[vdW-DF-cx] CuNi in #12, (001) surface, 8.5 Å thick: electronic density of states near the Fermi level (within about 0.2 eV) = 1.244 states/eV per atom, maximum spin magnetic moment on a single atom = 0.342 μ_B
[HSE06] CuTi₃ in #123, (110) surface, 6.1 Å thick: electronic density of states near the Fermi level (within about 0.2 eV) = 0.924 states/eV per atom
[LDA] InNiRhMg in #216, (110) surface, 8.8 Å thick: electronic density of states near the Fermi level (within about 0.2 eV) = 0.538 states/eV per atom
[GGA-PBEsol] Zr₄YN₄ in #87, (001) surface, 6.8 Å thick: electronic density of states near the Fermi level (within about 0.2 eV) = 0.403 states/eV per atom
[vdW-DF2] PtSTe in #11, (001) surface, 13.4 Å thick: electronic density of states near the Fermi level (within about 0.2 eV) = 0.297 states/eV per atom
[HSE06] Mo₄Ta₅ in #139, (100) surface, 4.8 Å thick: electronic density of states near the Fermi level (within about 0.2 eV) = 0.652 states/eV per atom
[GGA-PBEsol] GaAu₂Zr in #225, (110) surface, 7.0 Å thick (remark: doubtful): electronic density of states near the Fermi level (within about 0.2 eV) = 0.710 states/eV per atom
[GGA-PBEsol] RhTa in #51, (100) surface, 13.6 Å thick: electronic density of states near the Fermi level (within about 0.2 eV) = 0.657 states/eV per atom